formula	system	functional	remark	result
an O dangling bond (backed by one Si) with added H near the interface of amorphous SiO2 on monolayer MoS2	3.4 Å into the amorphous SiO2 from interface 2	r2SCAN+rVV10	one site in one model; this method missed its lab check	r(O-H) at charge 0 0.961 angstrom; ν̃_harm(O-H), charge state 0 3840 cm⁻¹; O-H stretching-mode wavenumber including anharmonicity, charge state 0 3673 cm⁻¹; harmonic O–D stretching frequency, charge state 0 2795 cm⁻¹; anharmonic O-D stretch wavenumber at charge state 0 2706 cm⁻¹
O dangling bond (backed by one Si) with added H near the interface of SiO2 on Si0.5Ge0.5(001) strained to Si	d_int = 5.5 Å (in a-SiO2, from interface #1)	DFT (r2SCAN)	one site in one model; this method missed its lab check	r(O-H) at charge 0 0.963 angstrom; ν̃_harm(O-H), charge state 0 3754 cm⁻¹; O-H stretching-mode wavenumber including anharmonicity, charge state 0 3551 cm⁻¹; harmonic O–D stretching frequency, charge state 0 2733 cm⁻¹; anharmonic O-D stretch wavenumber at charge state 0 2625 cm⁻¹
O vacancy with added H near the amorphous HfO2/amorphous Al2O3 interface	d_int = 0.1 Å (in a-Al2O3, from interface #1)	DFT (r2SCAN)	one site in one model; the passivant doesn't stay bonded at the defect; the defect moves or rebonds away from this site; its depth differs with its charge; this method missed its lab check	r(O-H) at charge +3 0.996 angstrom; ν̃_harm(O-H), charge state +3 3117 cm⁻¹; O-H stretching-mode wavenumber including anharmonicity, charge state +3 2756 cm⁻¹; harmonic O–D stretching frequency, charge state +3 2269 cm⁻¹; anharmonic O-D stretch wavenumber at charge state +3 2082 cm⁻¹
an O vacancy with added 2 H near the interface of amorphous HfO2 on amorphous SiO2	1.2 Å into the amorphous HfO2 from interface 1	DFT (r2SCAN)	one site in one model; the passivant doesn't stay bonded at the defect; this method missed its lab check	r(O-H) at charge +4 0.985 angstrom; ν̃_harm(O-H), charge state +4 3343 cm⁻¹; O-H stretching-mode wavenumber including anharmonicity, charge state +4 3036 cm⁻¹; harmonic O–D stretching frequency, charge state +4 2434 cm⁻¹; anharmonic O-D stretch wavenumber at charge state +4 2274 cm⁻¹